Simulation summary

orthorhombic Br3ClK2O2Os (No. 42) by LDA -> theoretical electronic band gap 1.56 eV
tetragonal KNb3O10Sr2 (No. 123) by HSE06 -> theoretical electronic band gap 2.92 eV
Lu3HfPd4 (Cm), +0.8% uniaxial strain along [001] by vdW-DF-cx -> theoretical electronic band gap 0.00 eV
orthorhombic CaCuLaPd (No. 38) by MS-B86bl -> theoretical electronic band gap 0.00 eV
CdZn3STe3 (R3m) by B1WC -> theoretical electronic band gap 1.77 eV
LN-type O3SnZn by HSE06 -> theoretical electronic band gap 3.14 eV; vs lab value: band gap 3.4 eV
rhombohedral ordered MgS0.2Se0.2Te0.6 (No. 160), [0001] axis strained uniaxially by -1.6% by HSE06 -> theoretical electronic band gap 2.61 eV
rhombohedral GaIn2P3 (No. 146) by r2SCAN -> theoretical electronic band gap 1.12 eV
KNaTeBr2Cl4 (C2) by HSE06 -> theoretical electronic band gap 3.45 eV
Na3HF2 (Immm), -1.6% uniaxial strain along [001] by LDA -> theoretical electronic band gap 4.45 eV
SiGe4C (P3m1), +0.75% uniaxial strain along [1-100] by OFR2 -> theoretical electronic band gap 0.00 eV
tetragonal Ba10CaLa (No. 139) by AM05 -> theoretical electronic band gap 0.00 eV